Computed values

Calculations on intermetallic SrPtGa3 (I4mm) with PET-OMat-S (machine-learned potential) yield an elastic stiffness coefficient c44 of 27.98 GPa, a Poisson's ratio from the Hill-averaged bulk and shear moduli of 0.332, a longitudinal sound velocity vl (polycrystalline) of 3.602 km s⁻¹, an isotropic aggregate VS of 1.808 km s⁻¹ and a Debye temperature (elastic) of 218.3 K.

With PET-OMat-S (machine-learned potential), we obtain for intermetallic Mg6In2Ga (P-62m) an elastic stiffness coefficient c44 of 15.09 GPa, a Poisson's ratio from the Hill-averaged bulk and shear moduli of 0.310, a longitudinal sound velocity vl (polycrystalline) of 4.253 km s⁻¹, an isotropic aggregate VS of 2.231 km s⁻¹ and a Debye temperature (elastic) of 264.4 K.

With GGA-PBEsol, we obtain for intermetallic TaW2Mo (F-43m) an elastic stiffness coefficient c44 of 113.0 GPa, a Poisson's ratio from the Hill-averaged bulk and shear moduli of 0.305, a longitudinal sound velocity vl (polycrystalline) of 5.215 km s⁻¹, an isotropic aggregate VS of 2.763 km s⁻¹ and a Debye temperature (elastic) of 365.0 K.

Calculations on intermetallic Ti3Rh2Pd (P4/mmm) with MACE-MPA-0 (machine-learned potential) yield an elastic stiffness coefficient c44 of 50.67 GPa, a Poisson's ratio from the Hill-averaged bulk and shear moduli of 0.382, a longitudinal sound velocity vl (polycrystalline) of 5.245 km s⁻¹, an isotropic aggregate VS of 2.288 km s⁻¹ and a Debye temperature (elastic) of 310.5 K.